Relaxed structures from a DFT study of the gas-phase protolysis Pt(CH3)3Cp + PH3 → Pt(CH3)2(PH2)Cp + CH4

They can include metastable forms and fragments. Learned potentials proposed many of the starting structures.

A free molecule (7 C, 13 H, 1 P and 1 Pt atoms, singlet), relaxed in ωB97X-D3(BJ):
22
pbc="F F F"
Pt 0.009 0.132 -0.111
C 0.947 -0.457 -1.842
H 1.27 -1.503 -1.715
H 1.829 0.154 -2.075
H 0.244 -0.399 -2.686
C 1.886 0.642 0.539
H 2.443 -0.283 0.752
H 2.445 1.23 -0.201
H 1.801 1.236 1.462
C -1.786 0.228 1.349
H -2.14 1.167 1.774
C -2.249 -0.374 0.128
H -3.002 0.037 -0.543
C -1.549 -1.597 -0.043
H -1.665 -2.283 -0.882
C -0.648 -1.766 1.056
H 0.01 -2.617 1.226
C -0.811 -0.635 1.919
H -0.269 -0.459 2.847
P -0.176 2.234 -1.034
H 0.453 3.026 -0.034
H 0.958 2.287 -1.886
